With DFT-r2SCAN, we obtain for rock-salt AgBr (relaxed from the rocksalt structure) a shear modulus (Hill average) of 10.11 GPa, a Young's modulus (Hill average) of 28.24 GPa, an elastic constant C11 of 66.31 GPa, an elastic constant C12 of 35.02 GPa, an elastic constant C44 of 7.50 GPa and a Poisson's ratio (Hill average) of 0.396. Measurements on it find a shear modulus of 8.8 GPa, a Young's modulus of 24.7 GPa, a C11 of 56.3 GPa (bromyrite, single crystal, 299 K), a C12 of 33.8 GPa (single crystal, 293 K, ultrasonic), a C44 of 7.24 GPa (NaCl type, single crystal, 300 K) and a Poisson's ratio of 0.397 (NaCl type, polycrystal, Voigt average from single-crystal elastic constants).
With GFN1-xTB (tight binding), we obtain for CuPt-ordered GaAlAs2 a shear modulus (Hill average) of 29.04 GPa, a Young's modulus (Hill average) of 75.23 GPa, a Poisson's ratio (Hill average) of 0.295, a Vickers hardness (empirical estimate) of 4.385 GPa, a longitudinal speed of sound in a polycrystal of 4.722 km/s and a transverse speed of sound in a polycrystal of 2.545 km/s.
With DFT-PBE, we obtain for β-Si3N4 (P63/m before relaxation) a shear modulus (Hill average) of 120.5 GPa, a Young's modulus (Hill average) of 308.4 GPa, an elastic constant C11 of 401.6 GPa, an elastic constant C12 of 180.2 GPa and an elastic constant C13 of 102.4 GPa. In experiments on Si3N4 (P63/m), the shear modulus is 120 GPa (ceramic, 298 K, hot-pressed with MgO sintering aid), the Young's modulus is 320 GPa (ceramic, 298 K, hot-pressed, density 3.12 g/cm3), the C11 is 433 GPa (β, single crystal), the C12 is 195 GPa (β, single crystal) and the C13 is 120 GPa (β).
With PET-MAD-S 1.6 (machine-learned potential), we obtain for NaCdP in P63mc, No. 186 a shear modulus (Hill average) of 16.76 GPa, a Young's modulus (Hill average) of 42.75 GPa, an elastic constant C11 of 97.48 GPa, an elastic constant C12 of 36.48 GPa, an elastic constant C13 of 5.61 GPa and an elastic constant C33 of 38.42 GPa.